DFT results

CdHgZn2S4 (I-4) | DFT (PBEsol) | m_h* (harmonic average over directions): 0.298 mₑ | G_VRH: 24.45 GPa | polycrystalline Young's modulus (Hill): 65.64 GPa | elastic stiffness constant C11: 89.83 GPa | elastic stiffness constant C12: 60.52 GPa
RbKGaF5 (Pmmm) | DFT (PBEsol) (remark: doubtful) | m_h* (harmonic average over directions): 4.086 mₑ
LiCaTeI (R3m) | mTASK (remark: doubtful) | m_h* (harmonic average over directions): 2.324 mₑ
NaAgAl2S4 (I-4) | DFT (PBEsol) | m_h* (harmonic average over directions): 1.767 mₑ | G_VRH: 16.26 GPa | polycrystalline Young's modulus (Hill): 44.51 GPa | elastic stiffness constant C11: 83.13 GPa | elastic stiffness constant C12: 49.08 GPa
Sr2CP2BrI (Cm) | DFT (PBEsol) | m_h* (harmonic average over directions): 0.556 mₑ | G_VRH: 5.14 GPa | polycrystalline Young's modulus (Hill): 14.43 GPa | Poisson's ratio ν_H in the Hill approximation: 0.403 | longitudinal sound velocity v_l (polycrystalline): 2.984 km/s
NaSnAs (P3m1) | vdW-DF | m_h* (harmonic average over directions): 0.348 mₑ
ZrPbO4 (I41md) | MS1 | m_h* (harmonic average over directions): 1.968 mₑ
H2InBr5 (P1) | rVV10 | m_h* (harmonic average over directions): 1.012 mₑ | G_VRH: 5.14 GPa | polycrystalline Young's modulus (Hill): 13.19 GPa | Poisson's ratio ν_H in the Hill approximation: 0.282
Ga2Se2S (Cm) | DFT (r2SCAN) (remark: doubtful) | m_h* (harmonic average over directions): 0.848 mₑ
Ag2SiSe3 (P21/c) | DFT (PBEsol) | m_h* (harmonic average over directions): 0.915 mₑ | G_VRH: 14.37 GPa | polycrystalline Young's modulus (Hill): 38.25 GPa | Poisson's ratio ν_H in the Hill approximation: 0.331 | longitudinal sound velocity v_l (polycrystalline): 3.152 km/s
CuC2N3 (Cmcm) | rVV10 (remark: doubtful) | m_h* (harmonic average over directions): 1.094 mₑ
Li2YScSe4 (P2/m) | DFT (PBEsol) | m_h* (harmonic average over directions): 0.537 mₑ | G_VRH: 30.48 GPa | polycrystalline Young's modulus (Hill): 75.40 GPa | Poisson's ratio ν_H in the Hill approximation: 0.237 | longitudinal sound velocity v_l (polycrystalline): 4.398 km/s | polycrystalline transverse sound velocity: 2.583 km/s
K3NaAg2Te3 (Amm2) | r2SCAN+D4 | m_h* (harmonic average over directions): 0.281 mₑ
Ag2AlInSeS3 (P1) | DFT (PBEsol) | m_h* (harmonic average over directions): 0.413 mₑ | G_VRH: 17.64 GPa | polycrystalline Young's modulus (Hill): 48.50 GPa | highest Γ-point phonon frequency of the simulation cell: 417.9 cm-1 | alloy formation enthalpy from the C2 parent compounds Ag2In2SeS3 and Ag2Al2SeS3: 1.646 meV per atom | Poisson's ratio ν_H in the Hill approximation: 0.375
CuAuCdGeS3Te (P1) | vdW-DF-C09 | m_h* (harmonic average over directions): 0.574 mₑ
MgZn5Te6 (Pmm2) | DFT (r2SCAN) | m_h* (harmonic average over directions): 0.259 mₑ